Calculated properties

ThCu<sub>2</sub>H<sub>2</sub> (thorium copper hydride) (#191) | optB86b-vdW | near-Fermi-level density of states (DOS, window half-width ≈ 0.2 eV): 0.493 states/eV per atom
Pt<sub>2</sub>GeNi (#31) | PBE | near-Fermi-level density of states (DOS, window half-width ≈ 0.2 eV): 0.746 states/eV per atom